First-principles data

## melt-quenched amorphous InGaZnO<sub>4</sub> (quench rate 270 K/ps), O atom (bonded to 1 In and 3 Zn; 3.48 Å from the defect) at an O vacancy (charge 0; the missing O was bonded to 1 In and 2 Zn; nearest metals Zn at 1.4 Å, In at 1.7 Å, Zn at 1.8 Å, In at 3.2 Å and Zn at 3.5 Å)
LAK on r²SCAN geometries results
remark: such values missed their lab check; a learned potential made the glass; the structure isn't a minimum in HSE06
¹⁷O quadrupolar coupling constant C_Q: 3.04 MHz